{"formula": "tetragonal thallium cadmium palladium chloride Tl2CdPdCl6", "sg": "I4/mmm, no. 139", "xc": "r²SCAN", "atomic volume [Å3/atom]": 27.2}
{"formula": "cubic chromium iridium nitride Cr3IrN", "sg": "Pm-3m, no. 221", "xc": "r²SCAN", "maximum local moment m_max [μB]": 2.14, "volume magnetization μ_0M [T]": 0.34, "modulus of the electron spin polarization P(E_F) [%]": 9, "lowest energy among non-FM spin configurations, referenced to FM [meV per magnetic atom]": -286}
{"formula": "Ba2TiWO6", "sg": "Fm-3m", "xc": "r²SCAN", "atomic volume [Å3/atom]": 13.0}
{"formula": "hexagonal Rh6PaGeAs3", "sg": "P-6m2, no. 187", "xc": "r²SCAN", "ρ_calc [g/cc]": 11.10, "decomposition energy ΔE_d (compound minus competing phases) [meV per atom]": 30, "E_coh per atom [eV per atom]": 5.35, "DOS at the Fermi level [per eV per atom]": 0.47}
{"formula": "monoclinic strontium magnesium telluride SrMgTe2", "sg": "P21/c, no. 14", "xc": "r²SCAN+rVV10", "ρ_calc [g/cc]": 4.38, "decomposition energy ΔE_d (compound minus competing phases) [meV per atom]": 112, "E_coh per atom [eV per atom]": 3.62}
{"formula": "NaCo2S2", "sg": "P-3m1", "xc": "r²SCAN", "maximum local moment m_max [μB]": 1.92, "volume magnetization μ_0M [T]": 0.00, "modulus of the electron spin polarization P(E_F) [%]": 0.0, "lowest energy among non-FM spin configurations, referenced to FM [meV per magnetic atom]": -15}
{"formula": "tetragonal lanthanum palladium telluride LaPdTe", "sg": "P4/nmm, no. 129", "xc": "PBE", "atomic volume [Å3/atom]": 27.8}
{"formula": "rhombohedral Ca2IrZn3 intermetallic", "sg": "R-3m, no. 166", "xc": "r²SCAN+rVV10", "net magnetic moment μ [μB/atom]": 0.00}
{"formula": "triclinic AlCrO7As", "sg": "P1, no. 1", "xc": "r²SCAN+U", "formation energy per atom [eV per atom]": -1.94}
{"formula": "rhombohedral thallium bismuth sulfide Tl3BiS3", "sg": "R3m, no. 160", "xc": "DD-RSH-CAM with spin-orbit coupling", "calculated E_g [eV]": 1.33}
{"formula": "trigonal ScCo3Al2 intermetallic", "sg": "P-3m1, no. 164", "xc": "PBE", "net magnetic moment μ [μB/atom]": 0.00}
{"formula": "orthorhombic lanthanum actinium sulfide LaAcS3", "sg": "Pnma, no. 62", "xc": "HSE06", "calculated direct band gap [eV]": 1.95}